Computed values

Crystal; Space group; Case; Theory; Result
RbK3Au2P2; Pm; V_P^0 defect (site 1 of 2), supercell of 32 atoms; r2SCAN; "mean outward NN displacement Δr around the defect -0.070 angstrom; maximum host-atom displacement Δr_max 0.334 angstrom"
scheelite-type BaWO4; I41/a; Hf substituting for W, 1 in 4; PBEsol+SOC; "net spin magnetic moment per cell 1.997 Bohr magnetons; highest spin magnetic moment among all atomic sites 0.488 Bohr magnetons; maximum absolute local orbital moment 0.010 Bohr magnetons"